{"compound": "SrBi2Ta2O9", "space_group": "I4/mmm", "method": "the Bethe-Salpeter equation for an X-ray absorption spectrum (on r²SCAN's bands)", "remark": "at one of O's 4 sites", "BSE absorption cross-section at the first O K-edge peak [Mb]": 1.73}